Simulation summary

Compound & Case & Theory & Lowest unoccupied level of the slab (after the step, with any gaseous product gone, relative to vacuum) [eV] \\
\hline
α-cristobalite SiO2(101) with 4.9 single silanols per nm² & reaction OH* + phenol → OPh* + H2O (surface group's replacement), 1.63 nm² cell & HSE06-D3(BJ)//r2SCAN+rVV10 & -1.19 \\